DFT results

orthorhombic CuLaSrO$_4$ [Cmmm, orthorhombic] ((001) in-plane biaxial strain of -1.6%) was studied in PBEsol (remark: doubtful), where its average in-plane normal stress (+ tensile, − compressive) equals -4.003 GPa.
tetragonal ZnLi$_6$Mg [P4/mmm, tetragonal] was studied in LDA (VWN), where its mean density of states in a window of roughly ±0.2 eV centred on E$_F$ equals 0.444 states/eV per atom.
Within PET-MAD-S 1.6 (machine-learned potential), tetragonal NbZrSrKO$_6$ [P4/nmm, tetragonal] ((001) in-plane biaxial strain of +2.25%) is found to have a strain energy per atom of 15.50 meV atom⁻¹ and an average in-plane normal stress (+ tensile, − compressive) of 7.811 GPa.
monoclinic GaInZnTe$_4$ [C2, monoclinic] was studied in r2SCAN, where its theoretical direct band gap equals 1.400 eV.
Within PET-OMAD-S (machine-learned potential), trigonal GePbC [P3m1, trigonal] is found to have a single-crystal elastic constant C11 of 136.1 GPa, a single-crystal elastic constant C12 of 56.15 GPa, a single-crystal elastic constant C13 of 28.99 GPa, a single-crystal elastic constant C33 of 90.93 GPa and a single-crystal elastic constant C44 of 0.15 GPa.
Within SCAN, matlockite (PbFCl) [P4/nmm, tetragonal] is found to have a hole effective mass (harmonic mean over directions) of 1.528 m₀.
Within PBEsol, monoclinic TaTiHf$_2$O$_8$ [P2, monoclinic] is found to have a maximum atom-resolved spin moment of 0.600 μB.
tetragonal ZrNbSi$_2$O$_8$ [I$\bar{4}$m2, tetragonal] ((110) in-plane biaxial strain of -1.5%) was studied in PBEsol, where its cell volume per atom equals 10.6 Å^3/atom.